At the r2SCAN level, NdCr4Al8 [No. 139] (remark: 4f moments left out) shows a logarithmic derivative of the magnetic moment with respect to volume of 0.92 and a bulk modulus (K) of 95.0 GPa.